Simulation summary

free pair of neutral titanium and rhenium atoms, lowest electronic state found, relative to the separated-atom limit by scalar-relativistic r2SCAN (remark: not checked against measurements; r2SCAN's free Ti atom has a configuration that isn't the lowest in CCSD(T); lacks spin-orbit coupling, which matters here) => interatomic potential at 1 Å 125.2 eV, interatomic potential at 1.1 Å 73.07 eV, interatomic potential at 1.2 Å 41.39 eV, interatomic potential at 1.3 Å 21.98 eV, interatomic potential at 1.4 Å 10.33 eV, interatomic potential at 1.5 Å 3.656 eV
free pair of neutral iron and iodine atoms, lowest electronic state found, relative to the separated-atom limit by scalar-relativistic LDA (remark: not checked against measurements) => interatomic potential at 2.2 Å -3.457 eV